First-principles data

LAK ΔSCF on r2SCAN geometries gives an O atom (neighbours Ga at 1.85 Å (which has 5 O), Zn at 1.89 Å (4 O), Ga at 1.97 Å (4 O); 2.52 Å from the defect) at an O vacancy holding one H (charge +1; as H on metal; the missing O was bonded to 2 Ga and 1 Zn; nearest metals Ga at 1.6 Å, Zn at 1.9 Å, Ga at 2.1 Å, Zn at 3.4 Å and Zn at 3.7 Å) in amorphous Ga-Zn oxide (Ga:Zn = 2:1) (remark: not checked against measurements; a learned potential made the glass; without the cell's charged background, about 0.2 eV higher per unit of positive charge) an oxygen 1s core-level binding energy minus its mean value in the film without defects of -0.86 eV.